DFT results

Formula, Case, Method, Remark, Result
α-cristobalite SiO2(101) slab bearing 4.9 single silanols (≡Si-OH) per square nanometer of surface, "band of the bend of OH bonded to Si (mixed with the rock of CH3 bonded to Si; Si-O stretch of OH bonded to Si; 2 modes per cell) at the reacting site after the step O-H* + SiMe3(NMe2) → O-SiMe3* + HNMe2, cell area 1.6 nm²", HSE06-D3(BJ), not checked against measurements; the product may have lower forms, per-cell infrared absorption intensity for light polarized normal to the surface 200 km/mol
m-hafnia, "lutetium on the hafnium site neighboring tungsten on the hafnium site (Lu_Hf–W_Hf), charge 0, spin 1/2, about C1 symmetry, nucleus: Lu with 7 O at 2.14 to 2.33 Å, part of the defect, 3.3 Å from the atom with the most spin", r²SCAN on HSE06 geometries, -, site spin magnetisation (Voronoi-cell integration) 0.001 electrons